Formula  Symmetry  Method  Remark  Result
hexagonal SrTaSe2  P-6m2  DFT (PBEsol)  doubtful  intraband plasma energy for polarisation parallel to the c axis 0.746 eV; (ρλ)_c 274.1 10⁻¹⁶ Ω m²
PtCu2Al2  R3m  DFT (PBE)  doubtful  intraband plasma energy for polarisation parallel to the c axis 5.142 eV